Computed values

Task: estimate the r2SCAN+rVV10 result for a free-standing (001) film of 7 cation layers cut from rutile (P42/mnm) SnO2 (bare) (remark: not checked against measurements).
Answer: surface stress component parallel to the 4.75 Å lattice vector (positive = tensile) 2.78 N/m, in-plane surface stress normal to the 4.75 Å lattice vector (positive = tensile) 2.78 N/m and magnitude of the surface stress fxy (x along the 4.75 Å cell edge) 4.19 N/m

Task: estimate the r2SCAN+rVV10 result for an unsupported (01-12) slab of corundum-type α-Al2O3 (space group R-3c) containing 8 cation layers (top and bottom surfaces each with 1 O swapped for as many NH per 24 Å², Miller indices of the 4.8 × 4.8 × 13.0 Å cell) (remark: not checked against measurements).
Answer: surface stress component parallel to the 4.75 Å lattice vector (positive = tensile) -1.51 N/m, in-plane surface stress normal to the 4.75 Å lattice vector (positive = tensile) -0.33 N/m and magnitude of the surface stress fxy (x along the 4.75 Å cell edge) 0.31 N/m